compound	space group	theory	energy of formation [eV/atom]	experimental value
SnYbZn	P6₃mc	r²SCAN	-0.61	-
Cl₃Lu	Fm3̄m	r2SCAN+rVV10	-1.96	Cl3Lu (C2/m): formation enthalpy = -226 kcal/mol, or -2.45 eV/atom (298 K, critical evaluation of experiments)
Al4Si7P5	P-4m2	r²SCAN	-0.34	-
La₂Sb₃Sr₂	Fdd2	r²SCAN	-1.33	-
Al₂PdS₄	I4/m	r2SCAN+rVV10	-0.97	-
FeHfTe	F-43m	r2SCAN+rVV10	-0.37	-
HNNa₂O₄	P1	r2SCAN+rVV10	-1.16	-
AsKPt	P2₁3	r²SCAN	-0.65	-
spinel Sn3N4	Fd-3m	HSE	0.23	-
As₂AuMn₂Rb	I4/mmm	r2SCAN+rVV10	-0.49	-
YZrAu2	Fm-3m	GGA-PBEsol	-0.62	-
AsCaNa	Pnma	r2SCAN+rVV10	-1.04	-
F₂Si₃Y₃	Cmcm	r2SCAN+rVV10	-1.98	-
Ba₄Pt	Im3̄m	r²SCAN	-0.29	-
Ca₃Cd₂	P4/mbm	r²SCAN	-0.30	-
α-O₂Te	P4₁2₁2	r²SCAN	-1.06	formation enthalpy = -77.58 kcal/mol (291 K)
CaGa	Cmcm	r²SCAN	-0.54	-
AuCsMgTe₂	I4̄m2	r2SCAN+rVV10	-0.88	-
HfI₂SbZr	P3m1	r2SCAN+rVV10	-0.72	-
HfAs2O7	R-3	r²SCAN	-2.05	-
GeLi₂N₂	I4̄2d	r²SCAN	-0.57	-
Pb(HCO₂)₂	Imm2	r²SCAN	-0.99	-
AgK₂NbO₄	Amm2	r²SCAN	-2.02	-
Cl₂GeY₂	R3̄m	r2SCAN+rVV10	-1.96	-
Cl₆LiTl₂Y	Fm3̄m	r2SCAN+rVV10	-2.01	-
BBeHf	Pmmm	r2SCAN+rVV10	-0.63	-
SiTa	Cmcm	r²SCAN	-0.44	-
B₂Li₂O₆Ti	R3̄	HSE	-2.65	-
In4V2O7	P-3m1	r2SCAN+rVV10	-1.83	-
Cl₄Hg	I4/m	r2SCAN+rVV10	-0.30	-
Sb2S3	C2/m	r²SCAN	-0.23	Sb2S3 (amorphous): formation enthalpy = -147.3 kJ/mol (298 K, orange)
BaBi₂Pb₂Sb₂	R3̄m	r²SCAN	-0.44	-